compound & space group & system & functional & lowest phonon frequency ω_min across Γ (acoustic modes excluded) and the cell-doubling q-points from r2SCAN [cm^-1] \\
\hline
monoclinic BaS₈ & C2 & element: Ba & DFT (r2SCAN) & 14 \\